First-principles data

At the PBEsol on r2SCAN geometries level, the recoil ejection of Pd from the surface of pristine palladium (100) surface (kick along the outward normal to the Pd atom, which has 8 Pd-Pd bonds to the surface and is outermost, 1.21 nm² cell at 0 K) (remark: the same calculation in r2SCAN missed its lab check on differences between elements' cohesive energies) shows an energy to remove a neutral Pd atom to infinity without relaxation of 5.29 eV.
At the HSE06-D3(BJ)//r2SCAN+rVV10 level, the reaction O-H* + O-GeBr3* → (O)2GeBr2* + HBr (later ligand exchange; following O-H* + GeBr4 → O-GeBr3* + HBr; the grafted Ge is bonded to one O of the surface) on amorphous SiO2 with a surface OH density of 4.1 nm⁻² (1.45 nm² cell) (remark: r2SCAN+rVV10 missed its lab check on barriers; one patch of a glass that a learned potential made) shows an activation energy of 1.35 eV and a reverse barrier from the adsorbed products of 0.55 eV.
At the r2SCAN+rVV10 with HSE06 band edges level, a Cl interstitial defect (Cl_i) in rock-salt lead monoselenide (with the pure elements as reservoirs) (remark: a lower state may be missing; not checked against measurements) shows a formation energy ΔEf with the Fermi level at the center of the bandgap of 0.64 eV and a most stable charge state with the Fermi level at midgap of -1 e.
According to r2SCAN+rVV10, 1L-HfSe2 on polar 1L-CuBiP2Se6 (√3×√3 on 1×1 cells, rotated by 30°, the polar layer strained to fit, as the polar layer's dipole switches from away from HfSe2 to toward it) (remark: not checked against measurements) has a ΔE of -0.60 meV Å⁻², an electrostatic potential step change, top minus bottom vacuum of 0.585 V, a variation of the valence band offset (VBO), taken as the edge of HfSe2 minus that of the polar layer of -0.283 eV, a conduction-band offset shift Δ[Ec(HfSe2) − Ec(polar layer)] of -0.284 eV and a change in the interlayer electrostatic potential offset (mean over HfSe2 atoms minus mean over polar-layer atoms) of 0.288 V.
At the r2SCAN ΔSCF level, the nearest metal to an H on metal at an O vacancy holding one H (charge -1; with two electrons trapped on metals) in amorphous multicomponent oxide with In, Ga and Zn cations in a mole ratio of 2:1:1 (remark: not checked against measurements; a learned potential made the glass; without the cell's charged background, about 0.2 eV higher per unit of positive charge; most sites may ionize in a larger cell; some sites include a lasting rearrangement of the glass; most sites are probably less stable than at charge +1) shows a ΔEB(In 3d) relative to the In average in the defect-free film (mean of 10 sites where the atom is In) of -0.13 eV, a minimum In 3d core-level binding-energy shift over 10 In sites (relative to the In mean in the defect-free film) of -0.57 eV, an In 3d BE shift vs. the defect-free film's In mean (highest of 10 sites occupied by In) of 0.15 eV, an average In 3d BE shift for the 6 sites with 4 O and 1 H nearest neighbors (vs. the In mean in the defect-free film) of -0.03 eV, an average In 3d BE shift for the 4 sites with 5 O and 1 H nearest neighbors (vs. the In mean in the defect-free film) of -0.29 eV and a ΔEB(Zn 2p) relative to the Zn average in the defect-free film (mean of 13 sites where the atom is Zn) of 0.01 eV.
According to r2SCAN molecular dynamics, the recoil ejection of HF from the surface of initially clean a-HfO2 carrying 10.0 HF per square nanometre (kick along the outward normal to the group HF as a whole, which has 1 F-Hf bond to the surface and whose F lies 1.84 Å below the highest atom, 1.19 nm² cell at 0 K, one trajectory after a recoil of 1.57 eV) (remark: may be off, as the trajectory didn't conserve energy well; a learned potential made the glass) has an E_kin,⊥(HF) at t = 13.3 fs of 1.35 eV, an E_kin,⊥(HF) at t = 28.3 fs of 1.07 eV, an E_kin,⊥(HF) at t = 44.8 fs of 0.77 eV, an E_kin,⊥(HF) at t = 65.8 fs of 0.47 eV, an E_kin,⊥(HF) at t = 92.8 fs of 0.28 eV and an E_kin,⊥(HF) at t = 125.8 fs of 0.19 eV.
At the ωB97M-V/SMD//B3LYP-D4 level, the first transition state in the aqueous cleavage of the Si-H bond of Si(OH)3-H by water (helped by NH3) (3 further explicit waters, etchant at 1 mol/L, associative path; at this point: Si-O forms and H transfer) shows a WBI of the Si–H bond to the leaving group of 0.80, an IAO atomic charge at the Si centre of 1.62 e, an IAO atomic charge on the departing H atom of -0.27 e and a Wiberg bond order of the Si–O bond being formed of 0.39.
According to r2SCAN+rVV10//rev-vdW-DF2, the reaction CoCl2* + Si* → CoCl* + SiCl* on Co/Si-terminated CoSi(100) precovered with 13.7 Si per nm² (1.17 nm² cell) (remark: the same calculation in rev-vdW-DF2 missed its lab check on clean surfaces' barriers; it may split as it lands; the surface itself rearranges; the barrier may be too high, as the path starts above the reactants' lowest state; a lower path, on which other bonds change too, may exist; the path may rise further; the barrier may be too low, as DFT didn't follow the whole path; only an estimate, as no saddle converged; the slab's lower magnetic state isn't used) has an Ea relative to separately adsorbed reactants of 1.46 eV.
According to HSE06, missing O atom near the interface of a HfO2 film on GaN(0001) (1.9 Å into the amorphous HfO2 from interface 2, the N face, (000-1), of GaN against HfO2, at a site bonded to 2 Hf) (remark: one site in one model; one charge is only metastable; this method missed its lab check) has a (0/-1) charge transition level above the a-HfO2 VBM of 4.24 eV and an Ec − E(0/-1), amorphous HfO2 of 1.32 eV.
At the rev-vdW-DF2 level, CH3NCH2 adsorbed on the (110) facet of Mo5Si3 with Si as the terminating layer (remark: this method missed its lab check) shows an adsorbate binding energy (negative = attractive) of -2.30 eV and a formation energy relative to CH4(g), NH3(g) and H2(g) of 0.81 eV.
At the HSE06-D3(BJ) on r2SCAN+rVV10 geometries level, a parallel bilayer of GaSe-type AlSe on GaSe in AbbA BccB stacking (sites lettered from the bottom, anions in capitals, strained to a common lattice) (remark: not checked against measurements) shows a potential step ΔV (upper minus lower vacuum) of 17.2 mV.
According to r2SCAN, an O atom (bonded to 4 In; 3.06 Å from the defect) at an O vacancy (charge +2; the missing O was bonded to 3 In and 1 Ga; nearest metals Ga at 2.3 Å, In at 2.6 Å, In at 2.6 Å, In at 2.6 Å and Zn at 2.7 Å) in amorphous multicomponent oxide with In, Ga and Zn cations in a mole ratio of 4:1:1 (remark: not checked against measurements; a learned potential made the glass; without the cell's charged background, about 0.2 eV higher per unit of positive charge; with the core hole its sign may differ) has an initial-state O 1s binding energy relative to the average for oxygen in the defect-free film of 0.04 eV and an initial-state chemical shift of the O 1s XPS binding energy from the same atom's defect-free value of 0.20 eV.
According to r2SCAN, an O atom (bonded to 2 Ga and 1 Zn; 3.12 Å from the defect) at interstitial H (charge -1; as H on metal; nearest metals Ga at 1.5 Å, Zn at 2.2 Å, Ga at 2.7 Å, Ga at 3.0 Å and Ga at 3.3 Å) in amorphous Ga-Zn-O with Ga:Zn = 5:1 (remark: not checked against measurements; a learned potential made the glass; usually not the lowest form at this charge; includes a lasting rearrangement of the glass; without the cell's charged background, about 0.2 eV higher per unit of positive charge; with the core hole its sign may differ) has an initial-state O 1s binding energy relative to the average for oxygen in the defect-free film of -0.46 eV and an initial-state chemical shift of the O 1s XPS binding energy from the same atom's defect-free value of 0.08 eV.
According to rev-vdW-DF2, the reaction Al(CH3CH(CH2)CH3)(hfac)* → Al(CH3CH(CH2)CH3)* + hfac* on Al/Cu-terminated η2-CuAl(001) (axes b < c < a) (hfac: hexafluoroacetylacetonate) (remark: a lower path, on which other bonds change too, may exist; further bonds break past the saddle) has a r(Al···O) of the scissile bond in the transition structure of 3.28 angstrom, a magnitude of the imaginary frequency at the transition state in the rigid-slab approximation of 65 cm^-1, a net Bader charge of the adsorbate at the transition state of -1.70 e and an E_ZPE(TS) − E_ZPE(IS) of -0.06 eV.
According to optB88-vdW//rev-vdW-DF2, the reaction Al(acac)I2* → Al(acac)I* + I* on Al/Ir-terminated IrAl(110) (acac: acetylacetonate) (remark: this method puts whole depositions too far uphill) has a surface reaction energy ΔE, each adsorbate in its own cell of -0.70 eV.
According to r2SCAN, the molecular N2 interstitial defect in amorphous InGaO (In/Ga = 1/1) (remark: a learned potential made the glass; not checked against measurements; a lower hop is often missed; one hop doesn't show how mobile it is) has a spread (1σ) over sites adjacent to voids in the lowest barrier for an elementary N2 diffusion step at charge 0 of 0.94 eV.
At the r2SCAN+rVV10 level, a N interstitial defect (N_i) in galena (lead monosulfide) shows a Bader charge on N for defect charge state q = 0 of -1.29 e and a Bader charge on N for defect charge state q = -1 of -1.31 e.
At the TASK on r2SCAN geometries level, GaP (F-43m) with Si on 1.56% of the P sites (3.9×10²⁰ cm⁻³) (periodic array of neutral dopants, at the undoped r2SCAN lattice, no spin-orbit coupling) (remark: the same calculation in HSE06 missed its lab check) shows a calculated doping-induced band gap change between the host-like band edges of -0.106 eV.
According to r2SCAN+rVV10, Si–Co–Si-terminated CoSi2(111) dosed from the pristine state to 0.9 adsorbed Cl per nm² (1.10 nm² cell) (remark: from a provisional projection) has a mean ICOHP(Cl–Co) for added Cl with 1 Co and 1 Si neighbours of -1.22 eV, a mean Cl–Co ICOBI bond order of added Cl atoms bonded to 1 Co and 1 Si of 0.20, a mean ICOHP of Cl–Si pairs for added Cl bonded to 1 Co and 1 Si of -5.52 eV and a mean Cl–Si BO from ICOBI for added Cl bound to 1 Co and 1 Si of 0.67.
At the HISS level, a Ge dangling bond with two Ge and one Si back-bond near the SiO2/Si0.25Ge0.75(001) interface, the Si0.25Ge0.75 relaxed (0.5 Å into the Si0.25Ge0.75 from interface 2, total charge 0, reaction: Ge-H → H in one of that atom's back bonds) (remark: one path at one site in one model; the products have a lower arrangement; the same calculation in HSE06 missed its lab check) shows an ETS − EFS of 0.15 eV and an EFS − EIS of 1.49 eV.
According to optB86b-vdW on r2SCAN geometries, Ir impurity in ditantalum carbide [P-3m1] (rich limits set by the pure elements or spontaneous vacancies, ignoring other compounds) (remark: not checked against measurements) has an equilibrium activation energy for diffusion by the interstitial mechanism, relative to its most stable site (Ta-rich limit) of 6.79 eV and an equilibrium activation energy for diffusion by the interstitial mechanism, relative to its most stable site (C-rich limit) of 7.79 eV.
At the HISS level, Al on Ti's site in rutile TiO2 [P42/mnm] (net spin 2 μB at charge +1 and 1 μB at charge 0) (remark: depends on the cell's size; the host also self-traps holes; from an extrapolated curve; such barriers missed their lab check, and real ones can be far lower) shows a classical hole capture barrier at charge 0 from the configuration coordinate diagram of 0.09 eV and a Marcus barrier for hole capture in charge state 0 of 0.08 eV.
At the rev-vdW-DF2//r2SCAN+rVV10 level, the etch step *In + *OH + HF(g) + HF(g) → *In-F + HF(g) + H2O(g) (HF turning OH into H2O, with a second HF as the proton's relay) on hydroxylated bixbyite In2O3(111), with 3.4 bridging OH per nm² (1.78 nm² cell) (remark: not checked against measurements; a barrierless path may exist; a higher saddle may lie on the way; the saddle covers only a later part of the step; the saddle covers only part of the step; the saddle may be that of another motion) shows a reverse barrier from the adsorbed products of 0.06 eV.
At the r2SCAN level, an O atom (of a hydroxyl; neighbours Zn at 2.09 Å (which has 5 O), In at 2.20 Å (6 O), In at 2.29 Å (5 O); H at 0.969 Å; 0.97 Å from the defect) at interstitial H (charge -1; as a hydroxyl; nearest metals Zn at 2.5 Å, In at 2.6 Å, In at 2.8 Å, In at 2.9 Å and In at 3.3 Å) in amorphous In-Ga-Zn oxide (In:Ga:Zn = 10:1:1) (remark: such values missed their lab check; a learned potential made the glass; it may ionize in a larger cell; metals trap two of the electrons, and in HSE06 such forms are almost never as stable as charge +1) shows a ¹⁷O quadrupole coupling C_Q (eQV_zz/h) of -6.54 MHz and a η (EFG) of 0.35.